Calculations on AlZr₄ (I4/mmm) with DFT-PBEsol yield a formation energy from the elements of -0.16 eV per atom.
Calculations on AgCuIn (I4/mmm) with DFT-r2SCAN yield a formation energy from the elements of 0.07 eV per atom.
Calculations on HgMgS₃SeZn₂ (Cm) with DFT-r2SCAN yield a formation energy from the elements of -0.92 eV per atom.
Calculations on YCuSi (P63/mmc) with DFT (LDA) yield a formation energy from the elements of -0.73 eV per atom.